Simulation summary

compound & system & theory & remark & result \\
\hline
the aqueous equilibrium [Fe(CN)(H2O)5]²⁺ + CN⁻ ⇌ [Fe(CN)2(H2O)4]⁺ + H2O & ligand, in any protonation state: cyanide & PBE0-D3(BJ)/SMD//B3LYP-D4 with 12 explicit outer waters & the same calculation in ωB97M-V/SMD missed its lab check; the method's mean absolute error on like measurements is 3.3 log units; a structure keeps a stray imaginary mode & log10 of the complex formation constant at 25 °C 1.5 \\
the aqueous equilibrium [Cr(H3SiO4)(H2O)5]²⁺ + H3SiO4⁻ ⇌ [Cr(H3SiO4)2(H2O)4]⁺ + H2O & ligand, in any protonation state: silicate & PBE0-D3(BJ)/SMD//B3LYP-D4 with 12 explicit outer waters & the same calculation in ωB97M-V/SMD missed its lab check; the method's mean absolute error on like measurements is 3.3 log units & log10 of the complex formation constant at 25 °C 5.7 \\
the aqueous equilibrium [Zn(H2O)6]²⁺ + C7H3NO4²⁻ ⇌ [Zn(C7H3NO4)(H2O)4] + 2 H2O & ligand, in any protonation state: dipicolinate & ωB97M-V/C-PCM//B3LYP-D4 with no outer waters & the same calculation in ωB97M-V/SMD missed its lab check & log10 of the complex formation constant at 25 °C 22.0 \\
reaction [Mg(H2O)6]²⁺(aq) + Br⁻(aq) ⇌ [MgBr(H2O)5]⁺(aq) + H2O & - & PBE0-D3(BJ)/SMD//B3LYP-D4 with 12 explicit outer waters & the same calculation in ωB97M-V/SMD missed its lab check; the method's mean absolute error on like measurements is 3.3 log units & log10 of the complex formation constant at 25 °C -2.6 \\
C2H3N3 binding to [Ru(C2H3N3)(H2O)5]²⁺ in water (giving [Ru(C2H3N3)2(H2O)4]²⁺ + H2O) & ligand, in any protonation state: 1,2,4-triazole & r2SCAN-D4/SMD//B3LYP-D4 with no outer waters & the same calculation in ωB97M-V/SMD missed its lab check; the method's mean absolute error on like measurements is 10.1 log units & log10 of the complex formation constant at 25 °C 9.1 \\
the aqueous equilibrium [Co(C2H3O2)2(H2O)4] + C2H3O2⁻ ⇌ [Co(C2H3O2)3(H2O)3]⁻ + H2O & ligand, in any protonation state: acetate & ωB97M-V/C-PCM//B3LYP-D4 with no outer waters & the same calculation in ωB97M-V/SMD missed its lab check & log10 of the complex formation constant at 25 °C 6.7 \\
the aqueous equilibrium [Co(H2O)6]²⁺ + C6H18N4 ⇌ [Co(C6H18N4)(H2O)2]²⁺ + 4 H2O & ligand, in any protonation state: triethylenetetramine & ωB97M-V/SMD//B3LYP-D4 with 12 explicit outer waters & this method missed its lab check; the method's mean absolute error on like measurements is 2.5 log units & log10 of the complex formation constant at 25 °C 19.3; standard Gibbs energy of reaction (ΔrG°) at 25 °C -110.2 kJ mol⁻¹ \\
formation of [Ce(H3SiO4)2(H2O)6]²⁺ from [Ce(H3SiO4)(H2O)7]³⁺ and H3SiO4⁻ in aqueous solution with release of H2O & ligand, in any protonation state: silicate & r2SCAN-D4/SMD//B3LYP-D4 with 12 explicit outer waters & the same calculation in ωB97M-V/SMD missed its lab check; the method's mean absolute error on like measurements is 2.9 log units & log10 of the complex formation constant at 25 °C 8.3 \\